Calculated properties

Formula  Symmetry  System  Functional  Remark  Energy of formation [eV]
W2B  I4/mcm  neutral H(i), W-rich limit, 24-atom supercell  TPSS  doubtful: it includes the strain energy of another functional's geometry  0.88
ordered MgS0.5Se0.5  R-3m  neutral V(Mg), 28-atom cell, chemical potentials of the pure elements  GGA-PBE  -  4.18
ordered Si2.5Ge0.5C2  Cm  neutral V(C) (site 1 of 2), 30-atom cell, chemical potentials of the pure elements  SevenNet-0 (machine-learned potential)  -  1.59
InYSc2N4  Pmm2  neutral V(Y), 32-atom cell, chemical potentials of the pure elements  DFT-LDA  doubtful: it includes the strain energy of another functional's geometry  9.92
HfTi2NbN4  P-1  neutral Hf-on-Ti antisite, 32-atom cell, from the pure elements  PET-OMAD-S (machine-learned potential)  -  0.03
LuThAl6  P-6m2  neutral V(Al) (12-fold site), 24-atom cell, chemical potentials of the pure elements  PET-MAD-S 1.6 (machine-learned potential)  -  1.40
Cd3SSe2  Cm  neutral S vacancy (site 2 of 2), 24-atom cell, from the pure elements  GGA-PBEsol  -  2.71
ordered Mg0.5Zn0.5O  P3m1  neutral V(O) (site 8 of 8), 48-atom cell, chemical potentials of the pure elements  vdW-DF-cx  doubtful: it includes the strain energy of another functional's geometry  4.34
Co3PdSi4  R3  neutral Si vacancy (next to 6 Co, 1 Pd and 6 Si), 32-atom cell, from the pure elements  optB88-vdW  doubtful: it includes the strain energy of another functional's geometry  0.51
ordered Na0.5Li0.5TaO2  P-3m1  neutral Na(Li), -0.8% biaxial (0001) strain, 32-atom supercell, elemental reference states  PET-OMat-S (machine-learned potential)  -  1.04
ZrNbCN  R3m  neutral V(Nb), 28-atom cell, chemical potentials of the pure elements  PET-OMat-S (machine-learned potential)  -  3.34
MgZn5O6  P3m1  neutral V(O) (site 4 of 6), 36-atom cell, chemical potentials of the pure elements  GGA-PBEsol  -  3.81
ordered Ge0.2Si0.8  Cm  neutral V(Si) (site 2 of 5), Si-rich limit, 30-atom supercell  PET-MAD-S 1.6 (machine-learned potential)  -  3.90
In5P2As3  Imm2  neutral In vacancy (next to 4 As), 30-atom cell, from the pure elements  r2SCAN+rVV10  doubtful: it includes the strain energy of another functional's geometry  4.37
In4NPAs2  R3m  neutral V(P), 32-atom cell, chemical potentials of the pure elements  GGA-PBEsol  -  1.81
Zn3S2Se  Cm  neutral V(Zn) (site 5 of 6), 36-atom cell, chemical potentials of the pure elements  PET-OMat-S (machine-learned potential)  -  3.42
ordered Sn0.5Ge0.5O2  Cmmm  neutral Ge(Sn), 24-atom cell, chemical potentials of the pure elements  GGA-PBE  doubtful: it includes the strain energy of another functional's geometry  -0.65
Hf2ZrC3  P-3m1  neutral V(Zr), 24-atom cell, chemical potentials of the pure elements  MACE-MPA-0 (machine-learned potential)  -  8.01
TiSnGe2O8  Cmmm  neutral V(O) (next to 2 Ge and 1 Ti), 24-atom cell, chemical potentials of the pure elements  MACE-MPA-0 (machine-learned potential)  -  4.06
KZnLaH6  P3m1  neutral V(Zn), 54-atom cell, chemical potentials of the pure elements  PW91  doubtful: it includes the strain energy of another functional's geometry  3.37
ordered Zr0.25Ti0.75O2  Cm  neutral Li(i), 36-atom cell, chemical potentials of the pure elements  GGA-PBEsol  -  -1.63
ordered Ga0.5Al0.5P  P-4m2  neutral Al(Ga), 32-atom cell, chemical potentials of the pure elements  GGA-PBEsol  doubtful: it includes the strain energy of another functional's geometry  -0.35
Sc6CdIn  P-6m2  neutral C interstitial, 24-atom cell, from the pure elements  GGA-PBEsol  -  -2.00
ordered MgSn0.5Si0.5N2  I-4  neutral Mg(i), 32-atom cell, chemical potentials of the pure elements  GGA-PBE  doubtful: it includes the strain energy of another functional's geometry  5.44